DFT results

At the GGA-PBEsol level, the Zr adatom on ZrSi₂(110) (C49 structure, Si-terminated) (surface atoms displaced to the lowest-energy structure found in the as-cut cell) (remark: not checked against measurements; its lowest form is Si vacancy plus Zr on Si's site plus 2 × Si adatom; this form of the face wouldn't be stable in equilibrium) shows an E_f,eff (300 °C, stoichiometric bulk reference) of 0.83 eV.